Calculated properties

When Au diffusing by the vacancy mechanism in Ta2N [P-31m] (replacing tantalum, with a tantalum-site vacancy as its partner) is calculated with r2SCAN meta-GGA, the Bader atomic charge of gold in the transition-state configuration is -0.67 e, the m_Au at the TS is 0.0 Bohr magnetons, the relaxation volume at the saddle point is 2.8 Å³, the shortest Au-N interatomic distance at the saddle point is 2.44 Å and the shortest Au-Ta interatomic distance at the saddle point is 2.72 Å. We ran r2SCAN meta-GGA on an extra Au atom in amorphous As2Se3 (charge +1, mean over cells) (remark: a learned potential made the glass) and found that its q_Bader(Au) at the migration saddle is 0.08 e, its transition-state total magnetic moment for migration is 0 Bohr magnetons, its distance from Au to its nearest atom at the transition state of migration is 2.53 Å and its strain energy of the amorphous host at the migration saddle point is 0.35 eV. We ran r2SCAN meta-GGA on Au diffusing by the vacancy mechanism in TiC [Fm-3m] (replacing carbon, with a carbon-site vacancy as its partner) and found that its Bader atomic charge of gold in the transition-state configuration is -0.78 e, its m_Au at the TS is 0.0 Bohr magnetons, its relaxation volume at the saddle point is 22.7 Å³, its shortest Au-C interatomic distance at the saddle point is 2.27 Å and its shortest Au-Ti interatomic distance at the saddle point is 2.40 Å. When one Au atom on free-standing monolayer 1H-MoS2 with one S vacancy in the upper face, at 2% biaxial tension (where it lands from below) is calculated with r2SCAN+rVV10, the electrons lost by Au according to Bader charge analysis is 0.10 e, the Hirshfeld spin population of Au, N↑ − N↓ is 0.03 Bohr magnetons, the total spin magnetic moment is 1 Bohr magnetons and the shortest Au–S distance d_min is 2.24 Å. When gold on the silver sublattice at the γus configuration for (111) slip by 1/6[11-2] in Ag [Fm-3m] is calculated with r2SCAN meta-GGA, the QTAIM charge of Au in the site adjacent to the fault plane is -0.37 e, the d_min(Au–X) at the site nearest the fault plane, X = any neighboring atom is 2.841 Å, the Q_Bader(Au), far from the fault is -0.37 e, the distance between Au and its closest neighboring atom, far from the fault is 2.905 Å and the V_rel (far from the fault) is 0.2 Å³. We ran r2SCAN+rVV10 on one Au atom on a perfect, vacancy-free 1T-PtS2 ML sheet (freestanding) (relaxed adsorption geometry) and found that its electrons lost by Au according to Bader charge analysis is 0.16 e and its shortest Au–S distance d_min is 2.58 Å. We ran r2SCAN meta-GGA on an Au interstitial defect (Au_i) in corundum (Al2O3) (charge +1, atom: Au with 4 O at 2.03 to 2.61 Å, part of the defect) and found that its ground-state Bader charge of Au is 0.42 e. When an extra Au atom in amorphous Ru37Ta37N26 (relaxed from the largest voids, mean over sites) is calculated with r2SCAN meta-GGA (remark: a learned potential made the glass), the net Bader charge on Au at the saddle point of the lowest-barrier jump is -0.92 e, the Bader volume of Au at the transition state of the easiest hop is 20.9 Å³, the local magnetic moment of Au at the transition state of the lowest-barrier jump is 0.0 Bohr magnetons and the NN distance of Au (saddle point, lowest-barrier hop) is 2.44 Å. When Au diffusing by the vacancy mechanism in TiSi2 [Fddd] (on the Si sublattice, in a pair with one Si vacancy, cell setting with a < b < c) is calculated with r2SCAN meta-GGA, the Bader charge on Au in the most stable configuration is -1.25 e, the magnetic moment of the gold atom in the minimum-energy configuration is 0.0 Bohr magnetons, the ground-state relaxation volume is 5.1 Å³, the shortest Au-Si distance in the lowest-energy state is 2.56 Å and the shortest Au-Ti distance in the lowest-energy state is 2.59 Å. When an added Au atom in a-W2N (largest-void insertion with ionic relaxation, mean of the per-site values) is calculated with r2SCAN meta-GGA (remark: a learned potential made the glass), the net atomic charge of Au at its resting site from Bader analysis is -0.66 e, the atomic volume of Au at its relaxed site from Bader analysis is 20.4 Å³, the m_Au at the local minimum is 0.0 Bohr magnetons and the relaxed NN distance around Au is 2.56 Å.